Calculated properties

Within QSGW, LaScAl2O6 (lanthanum scandium aluminum oxide) in #164 ([11-20] axis strained uniaxially by +1.5%) is found to have an onset of strong absorption (10 per μm) of 7.194 eV, a reflectance at 589 nm of 8.439 %, a refractive index at 589 nm of 1.819, an extinction coefficient at 589 nm of 0.000, a refractive index at 193 nm of 2.099 and an extinction coefficient at 193 nm of 0.000.

Within PBEsol, Sc2O (scandium oxide) in #164 is found to have a volume of 15 Å³/atom.

intermetallic La2RhIn8 in #123 was studied in PBEsol, where its density of states within about 0.4 eV of the Fermi level equals 0.417 states/eV per atom.

Within r2SCAN, yttrium digermanate in #15 is found to have a formation energy of -2.9 eV/atom.